Computed values

Task: estimate the LAK on r2SCAN geometries result for a Zn atom (bonded to 6 O; to 4 O without the defect; 3.46 Å from the defect) at an O vacancy (charge +2; the missing O was bonded to 1 In, 1 Ga and 2 Zn; nearest metals Ga at 2.2 Å, In at 2.4 Å, Zn at 2.7 Å, Zn at 2.9 Å and Ga at 3.3 Å) in melt-quenched amorphous InGaZnO4 (quench rate 270 K/ps) (remark: such values missed their lab check; a learned potential made the glass).
Answer: C_Q (e²qQ/h) of ⁶⁷Zn -19.5 MHz